formula, space group, system, functional, E_strained − E_unstrained [meV/atom], average in-plane stress (tensile positive) [GPa]
lanthanum yttrium aluminum oxide LaYAl₂O₆, #155, under biaxial strain of -0.8% in the (0001) plane, PBE, 2.113, -3.641